HISS gives Nb4V2C3 [P31m] a calculated VBM–CBM gap of 0.00 eV.
HSE gives CsClF6 [R-3] a calculated VBM–CBM gap of 4.76 eV.